| formula | space group | system | theory | remark | result |
|---|---|---|---|---|---|
| BeCd2O3 | Imm2 | -1.6% (001) biaxial strain | HSE06 | - | theoretical minimum direct band gap 1.945 eV; strain energy per atom 2.421 meV per atom; mean in-plane stress σ∥ (positive = tensile) -2.006 GPa |
| SrLaPSe | R3m | -0.8% biaxial strain in the (0001) plane | TASK | - | theoretical minimum direct band gap 2.194 eV |
| ordered ZnGePSb0.5As0.5 | P1 | +2.4% (001) biaxial strain | DD-RSH-CAM+SOC | - | theoretical minimum direct band gap 0.875 eV |
| Mg3ZnO4 | Cmmm | +2% biaxial strain in the (001) plane, other dimensions held | GW (G0W0 from HSE06) | - | theoretical minimum direct band gap 6.176 eV |
| KNbO3 | Amm2 | +1.2% biaxial strain in the (001) plane | revTPSS | - | theoretical minimum direct band gap 2.947 eV |
| Al2BP2As | P3m1 | -0.5% (0001) biaxial strain | GGA-PBEsol | - | theoretical minimum direct band gap 1.270 eV |
| TiSi2C3 | P3m1 | at a pressure of 10 GPa | r²SCAN | - | theoretical minimum direct band gap 1.345 eV |
| ordered ZnSn0.5Si0.5As2 | I-42m | +1.6% biaxial strain parallel to (001), zero out-of-plane strain | HISS | - | theoretical minimum direct band gap 0.984 eV; strain energy per atom 6.086 meV per atom; mean in-plane stress σ∥ (positive = tensile) 2.559 GPa |
| SeS | P1 | +3% biaxial strain in the (010) plane, other dimensions held | MVS | - | theoretical minimum direct band gap 2.271 eV |
| PdPtSn2S8 | P-1 | +1.2% (100) biaxial strain | HSE06+D3(BJ) | - | theoretical minimum direct band gap 1.631 eV; strain energy per atom 3.493 meV per atom; mean in-plane stress σ∥ (positive = tensile) 2.348 GPa |
| HfPdGe | F-43m | - | HSE06 | - | theoretical minimum direct band gap 2.048 eV |
| RbCs2NbO4 | I-42m | - | HSE06 | - | theoretical minimum direct band gap 4.769 eV |
| Li2LuO6Br | R-3 | at a pressure of 8 GPa | HSEsol | - | theoretical minimum direct band gap 3.852 eV |
| Zr2SSeTe2 | R3m | - | optB88-vdW | - | theoretical minimum direct band gap 0.708 eV |
| YSc3C2S2 | P3m1 | - | HISS | doubtful | theoretical minimum direct band gap 1.553 eV |
| Bi6WO12 | R-3 | sheared by +1.5% between the [1-100] and [11-20] axes | B1WC | - | theoretical minimum direct band gap 3.663 eV |